With r2SCAN, we obtain for tetragonal VWRh6 (P4/mmm) a ρph(300 K) in the ab plane of 11.30 uOhm cm, a phonon contribution to the c-axis resistivity at 300 K of 11.32 uOhm cm, an e-ph coupling constant of 0.313 and an electron mean free path at 300 K of 9.356 nm.